Simulation summary

When Mg4Sb2O9 (P-3c1, trigonal) is calculated with r2SCAN meta-GGA, the average volume per atom is 10.8 Å³ per atom.